DFT results

| formula | symmetry | theory | bare intraband plasma frequency ħω_p [eV] | unscreened plasma energy (minimum over polarisation directions) [eV] | lowest-energy plasmon [eV] | LSPR quality factor −ε′/ε″ (λ = 633 nm) | total solar absorptance of an opaque surface [%] | light transmittance τ_v of a 10 nm layer [%] |
|---|---|---|---|---|---|---|---|---|
| Y2CuGa3 | Pmm2 | r²SCAN | 4.77 | 3.89 | 14.10 | 0.31 | 44 | 36 |